First-principles data

When MgSrBr4 [#10] is calculated with r2SCAN+rVV10, the unsigned quadrupole coupling constant (QCC) of Mg is 1.93 MHz and the frequency of the uppermost Mg NQR line is 0.578 MHz.